DFT results

Task: estimate the r2SCAN, with a core hole result for Al2ScTe4 (R-3m, rhombohedral) (element: Te).
Answer: average Te 3d5/2 binding energy (core-hole method) 573.65 eV and maximum Te 3d5/2 BE difference between sites 0.77 eV

Task: estimate the r2SCAN, with a core hole result for Pb2Bi2Te5 (P-3m1).
Answer: average Te 3d5/2 binding energy (core-hole method) 572.59 eV and maximum Te 3d5/2 BE difference between sites 0.89 eV